Lu substituting for Ba (Lu_Ba) in BaCu3O4 (Cmmm) (1 in 4) was studied in WC (remark: doubtful), where its total magnetic moment per cell equals 0.243 μB and its largest on-site spin moment equals 0.058 μB.
Within r2SCAN, a neutral F self-interstitial (F_i) in CsAgZrF6 (P312) (27-atom cell) is found to have a total magnetic moment per cell of 1 μB and a largest on-site spin moment of 0.565 μB.
Within r2SCAN, Ca substituting for La in LiLa2FeO6 (R-3) (1 in 8) (remark: not the ground state) is found to have a total magnetic moment per cell of 13 μB and a largest on-site spin moment of 2.421 μB.
Within PBEsol, Ag substituting for Mg in KMg4Sb3 (P4/mmm) (1 in 16) (remark: doubtful) is found to have a total magnetic moment per cell of 0.249 μB and a largest on-site spin moment of 0.046 μB.
Within BEEF-vdW, Mg4Cd4S2AsTe5 (P2) (middle pair) (remark: doubtful: the moment doesn't fit the electron count, so bands are partly filled on this k-mesh) is found to have a total magnetic moment per cell of 1.889 μB and a largest on-site spin moment of 0.270 μB.
Within r2SCAN+D3(BJ)-ATM, a neutral I vacancy (site 1 of 2) in BaSrTl2I6 (R3) (30-atom cell) is found to have a total magnetic moment per cell of 1 μB and a largest on-site spin moment of 0.180 μB.
Rh substituting for Zn in Cu2ZnSnS4 (I-4) (1 in 4) was studied in HSE06 (remark: doubtful), where its total magnetic moment per cell equals 1 μB and its largest on-site spin moment equals 0.619 μB.
Within r2SCAN+rVV10, Al substituting for O (Al_O) in tetragonal BaO2 (I4/mmm) (1 in 32) is found to have a total magnetic moment per cell of 0.926 μB and a largest on-site spin moment of 0.042 μB.
Within HLE17, Se substituting for N (Se_N) (site 2 of 2) in orthorhombic MgSiN2 (12.5% Se) is found to have a total magnetic moment per cell of 0.997 μB and a largest on-site spin moment of 0.156 μB.
Se substituting for Br in KHBr2 (I4/mcm) (1 in 16) was studied in PBEsol, where its total magnetic moment per cell equals 1 μB.
Within vdW-DF2, neutral Li on the Ta site (Li_Ta) in LiTaCoAl (F-43m) (32-atom cell) (remark: doubtful: the moment doesn't fit the electron count, so bands are partly filled on this k-mesh) is found to have a total magnetic moment per cell of 2.998 μB and a largest on-site spin moment of 0.269 μB.
Within r2SCAN, Li substituting for Sc (site 1 of 2) in Sc2S3 (Fddd) (1 in 16) (remark: doubtful: the moment doesn't fit the electron count, so bands are partly filled on this k-mesh) is found to have a total magnetic moment per cell of 1.312 μB and a largest on-site spin moment of 0.249 μB.